bare NiSi(010), in the setting Pnma, whose b is the shortest axis, surface Ni atom (bonded to 5 Si, and to Mo of the adsorbate; level with the adsorbate-free surface's top heavy atom) beside reacted Mo(CO)6 (split into C5MoO5 (on Ni and Si) and CO (on Ni)), coverage 0.89 per nm² by r²SCAN+rVV10 (remark: the thin slab distorts; the surface is metastable, as it has a lower form; other products may be lower) → min. Ni-Si bond distance 2.31 angstrom, longest Ni-Si bond distance 2.68 angstrom, substrate–adsorbate bond distance d(Ni–Mo) 2.98 angstrom
ZnCl* → Zn* + Cl* on W(110) by rev-vdW-DF2 (remark: this method missed its lab check; the saddle is mainly another motion than the bond's breaking) → intrinsic activation energy of the surface step, from the adsorbed reactant 0.02 eV